DFT results

| formula | case | functional | remark | NQCC C_Q for ¹⁷O [MHz] | quadrupolar asymmetry parameter ηQ |
|---|---|---|---|---|---|
| amorphous InGaZnO4 with a low mass density of 5.24 g cm⁻³ | O atom (bonded to 3 In; to 3 In and 1 Zn without the defect; 3.31 Å from the defect) at an O vacancy holding one H (charge +1; as H on metal; the missing O was bonded to 2 Ga and 1 Zn; nearest metals Ga at 1.8 Å, Ga at 2.1 Å, Zn at 2.7 Å, In at 3.6 Å and In at 3.9 Å) | DFT (r2SCAN) | such values missed their lab check; a learned potential made the glass | 4.95 | 0.62 |